Computed values

We ran r2SCAN meta-GGA on I bound to the Ir vacancy in IrAl (Pm3̄m) (I coordination: 8 Al + 6 Ir) (remark: the real crystal is probably full of vacancies, unlike this ideal one) and found that its minimum I-Al distance is 2.74 angstrom, its minimum I-Ir distance is 3.02 angstrom and its d(I–V_Ir) with the vacancy at the nearest ideal Ir site is 0.00 angstrom.